Relaxed structures from a DFT study of interstitial O near the interface of SiO2 on Si(001) under 1.5% biaxial tension

They can include metastable forms and reference structures, such as a clean host or a free molecule. Learned potentials proposed many of the starting structures, and made any amorphous part.

A periodic cell (H6O70Si133, charge -2), relaxed in r2SCAN:
209
Lattice="11.0519 0 0 0 11.0519 0 0.5807 0.1501 29.684" pbc="T T T"
O 8.43 2.78 0.243
O 2.833 8.37 0.188
Si 1.671 7.274 0.612
Si 3.939 9.52 0.645
Si 1.28 1.298 0.664
Si 7.33 1.626 0.698
Si 4.465 4.259 0.657
Si 7.573 7.553 0.721
Si 9.288 9.305 0.662
Si 9.554 3.855 0.806
Si 2.853 5.559 1.842
Si 8.424 5.637 1.915
Si 0.064 8.382 1.943
Si 5.654 8.376 1.885
Si 2.804 0.05 1.987
Si 5.748 2.843 2.018
Si 8.403 11.052 2.023
Si 11.081 2.669 2.119
Si 4.284 6.916 3.226
Si 4.268 1.434 3.276
Si 1.493 4.167 3.26
Si 7.071 4.253 3.349
Si 9.838 6.917 3.317
Si 1.435 9.731 3.344
Si 6.941 9.743 3.339
Si 9.756 1.31 3.455
Si 2.88 2.804 4.629
Si 2.88 8.302 4.593
Si 8.384 8.313 4.623
Si 5.601 0.061 4.689
Si 8.405 2.801 4.691
Si 0.146 5.532 4.663
Si 5.627 5.574 4.663
Si 0.104 11.039 4.773
Si 1.507 1.414 6.018
Si 7.004 1.428 6.027
Si 4.256 4.174 6.001
Si 9.814 4.152 6.021
Si 1.526 6.922 5.991
Si 7.02 6.943 6.006
Si 4.231 9.685 5.991
Si 9.749 9.652 6.045
Si 8.408 5.534 7.337
Si 11.166 8.273 7.346
Si 5.629 2.797 7.361
Si 11.177 2.771 7.38
Si 2.885 5.545 7.364
Si 5.627 8.319 7.351
Si 2.866 11.063 7.352
Si 8.383 11.071 7.368
Si 4.251 1.398 8.684
Si 9.781 1.383 8.727
Si 1.514 4.145 8.714
Si 7.033 4.158 8.703
Si 4.268 6.925 8.721
Si 9.798 6.889 8.693
Si 1.481 9.668 8.692
Si 6.997 9.695 8.715
Si 11.171 5.505 10.047
Si 8.396 8.271 10.009
Si 5.608 11.091 10.047
Si 2.9 2.762 10.057
Si 8.394 2.771 10.074
Si 5.664 5.531 10.056
Si 2.864 8.306 10.057
Si 11.166 11.032 10.058
Si 1.527 1.357 11.387
Si 6.969 1.409 11.419
Si 4.299 4.138 11.409
Si 9.803 4.138 11.419
Si 1.507 6.871 11.389
Si 7.051 6.903 11.405
Si 9.759 9.626 11.366
Si 4.234 9.72 11.399
Si 11.208 2.727 12.71
Si 2.934 5.517 12.741
Si 11.115 8.2 12.7
Si 5.641 8.323 12.67
Si 8.329 10.994 12.666
Si 8.427 5.517 12.788
Si 2.872 11.07 12.818
Si 5.633 2.799 12.851
Si 9.741 1.309 13.914
Si 4.326 6.967 14.046
Si 1.438 9.558 13.999
Si 1.572 4.091 14.057
Si 6.978 9.641 14.084
Si 4.254 1.41 14.239
Si 7.061 4.195 14.206
Si 9.799 6.869 14.181
Si 11.022 10.886 15.239
Si 8.505 2.682 15.37
Si 11.256 5.421 15.418
Si 2.847 8.258 15.362
Si 5.816 5.812 15.494
Si 8.356 8.283 15.465
Si 5.655 11.025 15.501
Si 3.065 3 15.596
O 1.028 0.849 15.973
Si 10.266 3.65 16.614
Si 7.369 1.12 16.732
Si 4.251 4.668 16.705
Si 1.799 6.608 16.706
Si 4.084 9.709 16.712
Si 9.502 9.862 16.721
Si 0.814 1.997 17.102
O 2.328 2.611 17.058
Si 7.002 7.195 17.065
O 3.029 5.651 17.237
O 8.453 11.033 17.232
H 3.175 10.648 17.428
O 6.816 2 17.98
O 5.063 4.012 17.952
H 9.869 4.052 17.976
O 1.02 7.255 17.974
O 10.113 9.063 18.012
Si 5.481 8.619 18.205
O 11.365 1.242 18.428
O 7.629 4.468 18.585
Si 6.387 3.408 18.67
O 9.653 6.501 18.698
Si 10.728 7.734 18.74
Si 8.087 6.02 18.907
O 6.072 9.919 19.013
O 4.91 7.566 19.323
Si 11.137 1.177 20.045
O 5.97 3.092 20.169
O 11.196 8.177 20.21
O 9.561 1.122 20.413
O 7.841 6.211 20.491
Si 5.827 10.479 20.545
O 0.741 10.817 20.533
O 4.856 0.719 20.584
O 0.803 2.508 20.585
O 3.399 2.861 20.761
Si 4.729 7.701 20.952
O 7.263 10.946 21.043
Si 4.873 2.278 21.055
O 1.792 4.919 21.173
Si 11.112 9.483 21.187
O 3.196 7.279 21.254
O 5.095 9.244 21.316
Si 1.967 3.297 21.393
O 9.54 9.759 21.399
Si 8.78 0.148 21.505
O 5.695 6.696 21.744
Si 7.159 6.035 21.982
Si 2.488 6.073 22.092
O 7.091 4.489 22.452
O 5.333 2.496 22.57
O 0.828 9.162 22.556
O 8.897 0.761 22.941
O 1.79 2.828 22.916
O 3.659 5.293 22.88
O 1.444 6.699 23.142
O 7.949 6.905 23.069
Si 6.377 3.385 23.467
H 2.186 3.317 23.647
Si 0.709 8.03 23.715
O 10.237 7.67 23.98
O 7.328 2.435 24.297
O 6.794 10.972 24.272
Si 4.122 5.187 24.423
Si 8.741 7.28 24.446
Si 8.229 0.955 24.465
O 5.47 4.317 24.46
O 9.616 1.912 24.981
O 2.87 4.372 25.078
O 4.289 6.645 25.062
O 1.411 8.555 25.057
O 8.88 5.881 25.303
O 8.065 8.443 25.279
O 5.684 8.912 25.361
H 2.847 10.623 25.39
Si 7.173 9.899 25.487
O 8.603 10.879 25.644
O 0.855 2.89 25.891
Si 4.797 7.83 26.083
Si 2.256 9.48 26.091
Si 10.386 2.378 26.254
Si 2.114 3.746 26.353
O 3.43 8.522 26.708
Si 9.143 5.267 26.766
O 9.64 3.729 26.865
O 3.189 2.801 27.103
O 6.723 10.28 27.113
O 5.417 4.281 27.181
O 1.232 10.079 27.228
O 1.687 4.973 27.318
O 5.56 6.965 27.281
O 10.642 1.228 27.429
O 5.424 1.572 27.493
O 10.328 6.172 27.486
O 7.764 5.422 27.614
Si 4.658 2.957 27.737
Si 6.173 5.579 27.82
Si 6.177 0.279 28.138
Si 11.255 10.956 28.123
Si 0.597 5.668 28.268
O 10.145 9.941 28.796
O 1.389 6.878 29.017
H 7.858 7.454 28.979
O 7.31 0.958 29.123
O 5.099 10.541 29.101
O 4.473 3.26 29.332
H 2.477 2.39 29.417
O 11.148 4.569 29.352
O 5.904 5.488 29.447
O 0.992 0.372 29.488

A periodic cell (H6O70Si133, charge -2), relaxed in r2SCAN:
209
Lattice="11.0519 0 0 0 11.0519 0 0.5807 0.1501 29.684" pbc="T T T"
O 2.859 8.31 0.188
O 8.437 2.735 0.271
Si 1.7 7.205 0.601
Si 3.993 9.454 0.592
Si 1.324 1.293 0.687
Si 4.497 4.12 0.666
Si 7.595 7.507 0.713
Si 9.309 9.253 0.692
Si 7.348 1.58 0.751
Si 9.558 3.82 0.815
Si 2.888 5.483 1.82
Si 2.871 0.015 1.947
Si 8.441 5.603 1.923
Si 0.1 8.327 1.94
Si 5.681 8.328 1.882
Si 0.046 2.644 2.13
Si 5.777 2.778 2.077
Si 8.434 11.002 2.05
Si 4.309 6.862 3.21
Si 4.294 1.376 3.301
Si 1.518 4.131 3.264
Si 9.864 6.878 3.322
Si 1.481 9.699 3.312
Si 6.96 9.696 3.348
Si 7.096 4.224 3.366
Si 9.784 1.275 3.465
Si 2.901 2.763 4.633
Si 2.909 8.262 4.576
Si 8.41 8.275 4.626
Si 8.432 2.769 4.699
Si 0.172 5.498 4.667
Si 5.649 5.544 4.669
Si 5.629 11.064 4.707
Si 0.147 11.001 4.759
Si 1.53 1.38 6.02
Si 7.029 1.396 6.03
Si 4.277 4.142 6
Si 9.84 4.122 6.026
Si 1.551 6.896 5.985
Si 7.043 6.913 6.01
Si 4.251 9.64 5.994
Si 9.781 9.623 6.034
Si 8.431 5.507 7.338
Si 11.191 8.248 7.341
Si 0.15 2.741 7.381
Si 5.652 2.769 7.36
Si 2.909 5.519 7.36
Si 5.652 8.288 7.356
Si 2.89 11.03 7.35
Si 8.415 11.043 7.364
Si 4.272 1.374 8.68
Si 9.804 1.36 8.726
Si 1.536 4.123 8.711
Si 7.054 4.135 8.701
Si 4.29 6.898 8.721
Si 9.819 6.868 8.689
Si 1.501 9.646 8.69
Si 7.023 9.673 8.711
Si 11.193 5.487 10.041
Si 8.42 8.252 10.007
Si 5.633 11.073 10.04
Si 2.923 2.742 10.054
Si 8.416 2.752 10.069
Si 5.686 5.509 10.055
Si 2.886 8.287 10.052
Si 11.188 11.013 10.057
Si 1.547 1.344 11.385
Si 6.989 1.395 11.412
Si 4.318 4.121 11.407
Si 9.821 4.125 11.412
Si 1.525 6.857 11.382
Si 7.069 6.889 11.4
Si 9.779 9.612 11.365
Si 4.253 9.706 11.39
Si 11.227 2.72 12.702
Si 2.952 5.509 12.731
Si 11.138 8.188 12.696
Si 5.657 8.314 12.661
Si 8.347 10.984 12.658
Si 5.655 2.784 12.847
Si 8.448 5.507 12.781
Si 2.894 11.057 12.812
Si 9.755 1.306 13.904
Si 1.586 4.092 14.047
Si 4.336 6.965 14.038
Si 1.462 9.549 13.995
Si 6.99 9.638 14.073
Si 4.274 1.398 14.233
Si 7.077 4.19 14.197
Si 9.815 6.864 14.173
Si 11.042 10.885 15.221
Si 8.521 2.68 15.361
Si 11.275 5.427 15.414
Si 2.867 8.256 15.371
Si 8.37 8.285 15.447
Si 5.83 5.817 15.475
Si 5.67 11.013 15.504
Si 3.089 3.004 15.571
O 1.053 0.849 15.95
Si 10.285 3.653 16.597
Si 7.387 1.117 16.722
Si 4.268 4.673 16.683
Si 1.813 6.61 16.716
Si 4.108 9.697 16.736
Si 9.521 9.863 16.698
O 2.354 2.615 17.035
Si 7.013 7.201 17.041
Si 0.84 2.008 17.066
O 3.047 5.649 17.233
O 8.477 11.034 17.22
H 3.193 10.645 17.434
O 5.083 4.003 17.918
O 6.835 1.991 17.976
H 9.904 4.042 17.968
O 1.042 7.254 17.992
O 10.135 9.065 17.985
Si 5.514 8.615 18.24
O 11.396 1.266 18.401
O 7.657 4.461 18.539
Si 6.41 3.413 18.64
O 9.668 6.509 18.683
Si 10.738 7.744 18.736
Si 8.093 6.026 18.857
O 6.121 9.935 19.016
O 4.977 7.587 19.394
Si 11.151 1.234 20.009
O 5.971 3.111 20.139
O 11.179 8.229 20.203
O 9.56 1.197 20.348
O 7.761 6.255 20.401
O 4.828 0.758 20.521
Si 5.822 10.532 20.519
O 0.732 10.878 20.524
O 0.804 2.576 20.55
O 3.396 2.928 20.763
Si 4.862 2.311 21.011
Si 4.789 7.757 21.028
O 7.23 11.067 21.063
O 1.798 4.999 21.167
Si 11.098 9.54 21.174
O 3.245 7.34 21.314
O 5.09 9.332 21.327
Si 8.775 0.232 21.432
Si 1.954 3.375 21.371
O 9.524 9.852 21.37
O 5.789 6.834 21.872
Si 7.261 6.109 21.975
Si 2.456 6.16 22.116
O 7.005 4.527 22.325
O 5.341 2.475 22.538
O 0.801 9.241 22.547
O 8.902 0.927 22.855
O 1.748 2.899 22.893
O 3.601 5.359 22.928
O 8.319 6.69 22.969
O 1.362 6.78 23.118
Si 6.337 3.482 23.362
H 2.157 3.378 23.624
Si 0.656 8.126 23.734
O 7.495 8.698 24.021
O 10.205 7.916 24.13
O 7.369 2.564 24.187
Si 8.28 1.212 24.331
O 5.444 4.323 24.426
Si 4.091 5.193 24.451
Si 8.62 7.546 24.489
O 7.48 11.03 24.914
O 1.516 8.645 24.997
O 2.867 4.321 25.095
O 9.597 1.607 25.203
O 4.279 6.619 25.15
O 8.796 5.973 25.26
Si 7.274 9.446 25.564
H 3.015 10.6 25.576
O 5.662 8.89 25.721
O 0.873 2.787 25.92
O 8.439 8.357 26.06
Si 2.288 9.464 26.15
Si 4.737 7.729 26.266
Si 10.405 2.358 26.356
Si 2.153 3.651 26.375
O 9.621 3.741 26.716
Si 9.139 5.335 26.669
O 3.35 8.414 26.83
O 3.256 2.701 27.076
O 5.51 4.141 27.189
O 1.212 10.095 27.224
O 7.121 10.268 27.178
O 5.482 1.424 27.445
O 1.725 4.848 27.368
O 10.393 6.122 27.414
O 5.484 6.814 27.413
O 10.628 1.234 27.548
O 7.81 5.382 27.626
Si 4.733 2.816 27.723
Si 6.225 5.452 27.861
Si 6.306 0.166 28.113
Si 11.283 10.938 28.193
Si 0.611 5.604 28.251
O 10.173 9.928 28.841
O 1.411 6.803 29.012
H 7.896 7.421 28.964
O 5.187 10.362 28.988
O 7.288 0.939 29.19
O 4.548 3.107 29.325
O 11.111 4.518 29.324
H 2.465 2.4 29.416
O 1.058 0.333 29.527
O 5.988 5.323 29.486

A periodic cell (H6O70Si133, charge -1, net moment 1 μB), relaxed in r2SCAN:
209
Lattice="11.0519 0 0 0 11.0519 0 0.5807 0.1501 29.684" pbc="T T T"
O 8.444 2.73 0.241
O 2.857 8.311 0.199
Si 1.694 7.22 0.637
Si 3.995 9.44 0.629
Si 1.291 1.297 0.676
Si 7.352 1.572 0.718
Si 4.503 4.152 0.738
Si 9.295 9.256 0.711
Si 9.57 3.814 0.794
Si 7.584 7.511 0.756
Si 2.85 0.019 1.936
Si 2.887 5.511 1.86
Si 8.452 5.596 1.92
Si 5.674 8.331 1.928
Si 0.093 8.342 1.96
Si 0.048 2.658 2.134
Si 5.787 2.763 2.081
Si 8.424 11.013 2.053
Si 4.281 1.377 3.299
Si 1.514 4.144 3.281
Si 4.304 6.876 3.252
Si 9.858 6.883 3.33
Si 1.476 9.712 3.326
Si 7.104 4.219 3.366
Si 6.956 9.714 3.368
Si 9.779 1.29 3.466
Si 2.9 2.773 4.64
Si 2.901 8.281 4.601
Si 8.408 8.286 4.636
Si 5.617 0.027 4.719
Si 8.433 2.778 4.712
Si 0.168 5.511 4.681
Si 5.656 5.543 4.678
Si 0.141 11.019 4.765
Si 1.526 1.395 6.028
Si 7.022 1.411 6.039
Si 9.837 4.135 6.038
Si 4.276 4.151 6.009
Si 1.544 6.911 6.001
Si 7.041 6.923 6.019
Si 9.778 9.637 6.042
Si 4.246 9.658 6.012
Si 8.429 5.522 7.349
Si 0.149 2.756 7.391
Si 5.649 2.785 7.372
Si 2.908 5.533 7.368
Si 5.649 8.301 7.363
Si 11.186 8.265 7.354
Si 2.884 11.049 7.362
Si 8.41 11.058 7.37
Si 4.266 1.392 8.69
Si 9.8 1.376 8.732
Si 1.533 4.139 8.719
Si 7.05 4.154 8.712
Si 4.286 6.916 8.729
Si 9.814 6.886 8.699
Si 1.497 9.665 8.701
Si 7.018 9.688 8.717
Si 11.191 5.505 10.047
Si 8.414 8.271 10.014
Si 5.628 11.091 10.045
Si 2.92 2.763 10.063
Si 8.415 2.771 10.075
Si 5.683 5.531 10.065
Si 2.883 8.306 10.06
Si 11.184 11.033 10.067
Si 1.541 1.367 11.394
Si 6.984 1.416 11.412
Si 4.314 4.146 11.414
Si 9.818 4.147 11.42
Si 1.522 6.876 11.387
Si 7.065 6.911 11.412
Si 9.773 9.631 11.37
Si 4.25 9.727 11.398
Si 11.223 2.744 12.714
Si 2.948 5.533 12.739
Si 11.131 8.205 12.698
Si 5.654 8.338 12.674
Si 8.34 11.006 12.658
Si 5.658 2.811 12.845
Si 8.446 5.531 12.791
Si 2.89 11.081 12.818
Si 9.743 1.329 13.903
Si 4.33 6.989 14.047
Si 1.451 9.568 13.991
Si 1.581 4.122 14.06
Si 6.989 9.667 14.082
Si 4.276 1.432 14.226
Si 7.076 4.213 14.204
Si 9.814 6.886 14.185
Si 11.041 10.915 15.213
Si 8.522 2.705 15.369
Si 11.271 5.451 15.438
Si 2.851 8.279 15.37
Si 5.83 5.841 15.483
Si 8.381 8.322 15.456
Si 5.672 11.058 15.501
Si 3.1 3.039 15.567
O 1.068 0.903 15.886
Si 10.287 3.667 16.619
Si 7.386 1.154 16.736
Si 4.264 4.708 16.695
Si 1.806 6.643 16.738
Si 4.089 9.748 16.699
Si 9.527 9.906 16.712
Si 0.865 2.023 17.042
O 2.374 2.636 17.032
Si 7.009 7.238 17.04
O 8.47 11.066 17.236
O 3.041 5.679 17.252
H 3.183 10.681 17.43
O 5.075 4.04 17.941
O 6.842 2.033 17.998
H 9.891 4.041 17.991
O 1.041 7.29 18.026
O 10.131 9.107 18.01
Si 5.479 8.651 18.184
O 0.421 1.208 18.357
O 7.638 4.513 18.607
Si 6.399 3.448 18.66
O 9.659 6.541 18.698
Si 10.728 7.779 18.748
Si 8.085 6.078 18.873
O 6.084 9.944 19.007
O 4.884 7.608 19.308
Si 11.17 1.193 19.946
O 9.563 1.114 20.197
O 5.958 3.146 20.164
O 11.116 8.245 20.243
O 0.776 2.544 20.522
O 7.805 6.329 20.452
Si 5.812 10.511 20.522
O 0.755 10.865 20.535
O 4.865 0.767 20.576
O 3.381 2.891 20.802
Si 4.684 7.756 20.926
Si 4.868 2.323 21.039
O 7.255 10.962 21.053
O 1.767 4.945 21.17
O 3.16 7.308 21.247
Si 11.115 9.555 21.213
O 5.04 9.3 21.29
Si 8.782 0.274 21.37
Si 1.92 3.319 21.372
O 9.572 9.92 21.541
O 5.658 6.778 21.753
Si 7.137 6.151 21.932
Si 2.453 6.106 22.084
O 7.071 4.598 22.401
O 5.36 2.541 22.559
O 0.854 9.209 22.564
O 8.86 1.193 22.67
O 1.676 2.843 22.888
O 3.618 5.337 22.9
O 7.945 6.985 23.038
O 1.402 6.724 23.137
Si 6.349 3.523 23.398
H 2.123 3.271 23.628
Si 0.708 8.074 23.713
O 10.223 7.767 23.994
Si 8.431 1.365 24.223
O 7.376 2.618 24.242
O 5.992 10.371 24.158
O 5.457 4.381 24.449
Si 4.049 5.161 24.439
Si 8.725 7.352 24.416
O 8.001 11.05 24.888
O 9.773 1.86 24.983
O 2.853 4.238 25.047
O 1.411 8.584 25.059
O 4.123 6.555 25.209
O 8.027 8.541 25.216
O 8.863 5.959 25.285
Si 6.905 9.782 25.408
H 2.959 10.534 25.551
O 5.608 8.688 25.726
O 0.879 2.832 26.028
Si 2.219 9.435 26.177
Si 10.408 2.388 26.34
Si 4.612 7.64 26.327
Si 2.155 3.714 26.4
Si 9.136 5.307 26.735
O 9.57 3.73 26.774
O 3.259 8.386 26.883
O 6.923 10.39 26.99
O 3.226 2.784 27.15
O 5.546 4.11 27.238
O 1.15 10.098 27.226
O 1.732 4.982 27.303
O 10.501 1.176 27.448
O 10.363 6.143 27.443
O 5.369 1.434 27.536
O 5.346 6.752 27.496
O 7.766 5.478 27.583
Si 4.69 2.856 27.807
Si 6.19 5.446 27.916
Si 6.241 0.197 28.128
Si 11.204 10.944 28.179
Si 0.615 5.635 28.266
O 10.115 9.915 28.834
H 7.856 7.441 29.01
O 5.24 10.298 29.011
O 7.328 0.912 29.127
O 1.38 6.826 29.053
O 11.126 4.488 29.277
H 2.449 2.387 29.402
O 4.497 3.17 29.391
O 0.956 0.402 29.495
O 6.039 5.307 29.539

A periodic cell (H6O70Si133, charge -1, net moment 1 μB), relaxed in r2SCAN:
209
Lattice="11.0519 0 0 0 11.0519 0 0.5807 0.1501 29.684" pbc="T T T"
O 2.824 8.343 0.18
O 8.422 2.775 0.279
Si 1.659 7.249 0.614
Si 3.96 9.472 0.622
Si 1.308 1.28 0.7
Si 4.457 4.222 0.726
Si 7.578 7.522 0.74
Si 9.277 9.279 0.712
Si 7.318 1.648 0.79
Si 9.559 3.844 0.829
Si 2.857 5.558 1.867
Si 8.44 5.625 1.942
Si 5.66 8.35 1.897
Si 2.858 0.034 1.976
Si 0.071 8.364 1.96
Si 0.046 2.661 2.132
Si 5.743 2.837 2.099
Si 8.404 11.04 2.055
Si 4.292 6.909 3.247
Si 4.282 1.404 3.317
Si 1.505 4.155 3.278
Si 9.855 6.901 3.34
Si 1.463 9.722 3.334
Si 7.085 4.258 3.384
Si 6.943 9.723 3.356
Si 9.772 1.301 3.468
Si 2.889 2.787 4.645
Si 2.893 8.296 4.605
Si 8.396 8.299 4.633
Si 5.617 0.037 4.718
Si 8.42 2.791 4.707
Si 0.161 5.517 4.681
Si 5.637 5.574 4.686
Si 0.129 11.027 4.77
Si 1.518 1.401 6.028
Si 7.023 1.414 6.038
Si 9.829 4.14 6.034
Si 4.27 4.161 6.008
Si 1.542 6.912 5.998
Si 7.034 6.938 6.021
Si 9.77 9.641 6.041
Si 4.242 9.669 6.011
Si 8.422 5.525 7.342
Si 11.18 8.263 7.346
Si 5.644 2.785 7.364
Si 11.192 2.757 7.387
Si 2.902 5.534 7.368
Si 5.644 8.308 7.364
Si 2.879 11.053 7.359
Si 8.406 11.058 7.37
Si 4.267 1.389 8.684
Si 9.8 1.37 8.728
Si 1.531 4.133 8.713
Si 7.049 4.147 8.701
Si 4.287 6.911 8.722
Si 9.813 6.88 8.692
Si 1.495 9.658 8.691
Si 7.018 9.686 8.716
Si 11.188 5.494 10.038
Si 2.882 8.296 10.047
Si 8.415 8.261 10.008
Si 5.628 11.083 10.04
Si 2.918 2.752 10.057
Si 8.412 2.761 10.064
Si 5.682 5.517 10.053
Si 11.184 11.021 10.057
Si 1.544 1.347 11.383
Si 6.99 1.4 11.405
Si 4.318 4.127 11.405
Si 9.82 4.127 11.406
Si 1.526 6.86 11.371
Si 7.068 6.89 11.396
Si 9.781 9.616 11.363
Si 4.251 9.711 11.384
Si 5.653 8.312 12.65
Si 8.35 10.99 12.65
Si 11.222 2.72 12.698
Si 2.948 5.511 12.722
Si 11.144 8.187 12.686
Si 5.659 2.785 12.837
Si 8.448 5.504 12.773
Si 2.893 11.057 12.805
Si 9.756 1.305 13.904
Si 1.587 4.088 14.036
Si 4.33 6.964 14.026
Si 1.466 9.543 13.986
Si 6.994 9.634 14.05
Si 4.279 1.395 14.216
Si 7.083 4.181 14.188
Si 9.828 6.853 14.155
Si 11.051 10.878 15.209
Si 8.524 2.676 15.368
Si 11.28 5.417 15.408
Si 5.823 5.801 15.447
Si 2.868 8.252 15.369
Si 8.389 8.284 15.409
Si 3.097 2.999 15.548
Si 5.675 11.004 15.478
O 1.075 0.831 15.935
Si 10.303 3.635 16.595
Si 7.387 1.092 16.701
Si 4.265 4.664 16.667
Si 1.818 6.6 16.707
Si 4.123 9.692 16.723
Si 9.529 9.852 16.68
Si 0.866 1.992 17.047
O 2.375 2.605 17.02
Si 7.027 7.185 16.976
O 3.051 5.641 17.232
O 8.481 11.017 17.209
H 3.229 10.629 17.461
O 5.067 3.976 17.907
O 6.799 1.93 17.97
H 9.959 4.015 17.98
O 1.045 7.236 17.993
O 10.128 9.047 17.976
Si 5.56 8.602 18.188
O 0.4 1.239 18.392
O 7.665 4.399 18.418
Si 6.405 3.375 18.591
Si 8.093 5.963 18.741
O 9.66 6.48 18.659
Si 10.728 7.719 18.709
O 6.188 9.902 18.992
O 5.038 7.567 19.355
Si 11.184 1.199 19.985
O 6.006 3.115 20.12
O 11.141 8.19 20.197
O 9.586 1.161 20.302
O 7.715 6.104 20.3
O 4.872 0.737 20.464
Si 5.865 10.514 20.475
O 0.741 10.836 20.523
O 0.819 2.534 20.569
O 3.42 2.886 20.707
Si 4.89 2.286 20.959
Si 4.839 7.744 20.971
O 7.254 11.048 21.074
O 1.856 4.951 21.184
Si 11.097 9.502 21.158
O 3.31 7.292 21.265
O 5.14 9.312 21.301
Si 8.805 0.235 21.406
Si 1.996 3.321 21.358
O 9.533 9.838 21.413
Si 7.236 5.991 21.846
O 5.847 6.836 21.846
Si 2.568 6.104 22.09
O 7.007 4.474 22.372
O 5.331 2.433 22.506
O 0.797 9.173 22.532
O 8.947 0.97 22.815
O 8.384 6.62 22.761
O 1.834 2.836 22.883
O 3.728 5.329 22.904
O 1.532 6.746 23.139
Si 6.309 3.401 23.378
H 2.235 3.332 23.606
Si 0.778 8.063 23.713
O 10.348 7.655 24.117
O 7.326 2.459 24.196
Si 8.823 7.153 24.236
Si 8.294 1.144 24.292
O 5.445 4.242 24.464
Si 4.129 5.175 24.458
O 7.819 8.328 24.588
O 7.555 10.844 24.719
O 1.518 8.672 24.996
O 2.847 4.363 25.064
O 4.367 6.609 25.141
O 9.55 1.542 25.24
O 8.847 5.846 25.238
H 2.989 10.646 25.579
O 5.722 8.908 25.71
Si 7.288 9.54 25.757
O 0.804 2.841 25.86
Si 2.292 9.492 26.156
Si 2.066 3.729 26.331
Si 4.77 7.751 26.253
Si 10.386 2.319 26.362
O 8.499 8.846 26.648
Si 9.111 5.254 26.714
O 9.567 3.678 26.758
O 3.381 8.442 26.78
O 3.123 2.797 27.109
O 6.957 10.593 27.091
O 5.367 4.247 27.217
O 1.217 10.069 27.247
O 1.623 4.96 27.268
O 10.298 6.122 27.444
O 5.498 6.899 27.445
O 10.672 1.219 27.546
O 5.308 1.554 27.566
O 7.733 5.376 27.555
Si 4.572 2.952 27.798
Si 6.167 5.502 27.891
Si 6.173 0.325 28.19
Si 11.286 10.914 28.222
Si 0.561 5.648 28.261
O 10.148 9.928 28.847
O 1.368 6.838 29.016
H 7.884 7.419 28.993
O 5.151 10.39 29.01
O 7.211 1.039 29.227
O 11.106 4.525 29.312
H 2.419 2.344 29.378
O 4.385 3.28 29.38
O 5.989 5.371 29.512
O 1.04 0.294 29.566
